Simulation summary

When a slab cut parallel to the (311) plane of purple plague (AuAl2) (~13 Å thick, outermost Al replaced by Ga) is calculated with HSE06, the calculated bandgap energy is 0.0 eV.
We ran SOGGA on tetragonal TaMn4Al3(110) (P4/mmm) (10.6 Å thick film) and found that its net magnetic moment μ is 1.1 μ_B/atom.
When TiPdNiAu (I-4m2) is calculated with MS-B86bl (remark: doubtful: it includes the strain energy of another functional's geometry), the heat of formation is -0.5 eV/atom.
We ran vdW-DF-C09 on the Vac_S (q = 0) defect (site 1 of 2) in rhombohedral SnSSe (R3m) (24-atom host supercell) and found that its total spin magnetic moment of the cell is 0.000 μ_B and its largest local magnetic moment (spin contribution) is 0.000 μ_B.
When monoclinic Rh2CuAl8 (C2/m) is calculated with HSE06, the DOS near EF (about ±0.4 eV) is 0.242 states/eV per atom.
We ran TM on Y substituting for Zr in ZrTe2 (P63mc) (12.5% Y) and found that its DOS near EF (about ±0.4 eV) is 0.272 states/eV per atom.
We ran HSE06 on hexagonal HfMoAs(10-10) (P-62m) (6.1 Å thick film) (remark: doubtful: it includes the strain energy of another functional's geometry) and found that its surface energy is 2.2 J/m².
When the Ga_Mo defect in 2H-molybdenum diselenide (1-in-8 replacement) is calculated with r²SCAN+D3(BJ), the calculated largest Eg near the Fermi energy is 0.532 eV and the calculated highest occupied to lowest unoccupied eigenvalue gap is 0.000 eV. In experiments on undoped MoSe2 (P63/mmc), the band gap is 1.09 eV.